First-principles data

1. ZnO in the flat-layer P6_3/mmc-type hexagonal structure (planarity imposed), cation sites 8.33% occupied by Ga and 4.17% vacant for charge neutrality, stress-free, one quasi-random Zn42Ga4O48 cell: HSE06 on r2SCAN+rVV10 geometries (remark: not checked against measurements) VBO vs. wurtzite phase, anion-site alignment -0.29 eV, conduction band minimum relative to that of the wurtzite phase, anion-aligned 0.05 eV
2. zb-AlN:Zn,Ge with Zn on 12.5% and Ge on 12.5% of cation sites, stress-free, one quasi-random Al36Zn6Ge6N48 cell: HSE06 on r2SCAN+rVV10 geometries (remark: not checked against measurements) VBO vs. wurtzite phase, anion-site alignment -0.20 eV, conduction band minimum relative to that of the wurtzite phase, anion-aligned -0.11 eV
3. zb-Al<sub>0.75</sub>Sc<sub>0.25</sub>N:Zn,Zr with Zn on 8.33% and Zr on 8.33% of cation sites, stress-free, one quasi-random Al28Sc12Zr4Zn4N48 cell: HSE06 on r2SCAN+rVV10 geometries (remark: not checked against measurements) VBO vs. wurtzite phase, anion-site alignment -0.01 eV, conduction band minimum relative to that of the wurtzite phase, anion-aligned -0.15 eV
4. layered hexagonal (held flat) AlN with Si on 8.33% of the cation sites and C on 8.33% of the anion sites, stress-free, one quasi-random Al44Si4C4N44 cell: HSE06 on r2SCAN+rVV10 geometries (remark: not checked against measurements) VBO vs. wurtzite phase, anion-site alignment 0.73 eV, conduction band minimum relative to that of the wurtzite phase, anion-aligned 0.18 eV
5. Li/V co-substituted AlN in the layered hexagonal phase, kept flat, with cation-site fractions of 12.5% and 12.5%, respectively, stress-free, one quasi-random Al36Li6V6N48 cell: HSE06 on r2SCAN+rVV10 geometries (remark: not checked against measurements) VBO vs. wurtzite phase, anion-site alignment -0.40 eV, conduction band minimum relative to that of the wurtzite phase, anion-aligned -0.54 eV
6. zinc blende AlN:As with As on 4.17% of anion sites, stress-free, Al48N46As2 cell: HSE06 on r2SCAN+rVV10 geometries (remark: not checked against measurements) VBO vs. wurtzite phase, anion-site alignment -0.02 eV, conduction band minimum relative to that of the wurtzite phase, anion-aligned -1.31 eV
7. rock salt ZnS with Ca on 41.7% of the cation sites, stress-free, one quasi-random Zn28Ca20S48 cell: HSE06 on r2SCAN+rVV10 geometries (remark: not checked against measurements) VBO vs. wurtzite phase, anion-site alignment 0.14 eV, conduction band minimum relative to that of the wurtzite phase, anion-aligned -0.04 eV
8. Li+Ta co-substituted rocksalt AlN (cation-site fractions: 16.7% Li, 16.7% Ta), stress-free, one quasi-random Al32Li8Ta8N48 cell: HSE06 on r2SCAN+rVV10 geometries (remark: not checked against measurements) VBO vs. wurtzite phase, anion-site alignment -0.38 eV, conduction band minimum relative to that of the wurtzite phase, anion-aligned -0.18 eV